Simulation summary

We ran DFT (PBEsol) on Ni2Sn3 [P-3m1] (on the lattice of Ni2In3) and found that its DOS near E$_{F}$ (about ±0.2 eV) is 0.495 states/eV per atom.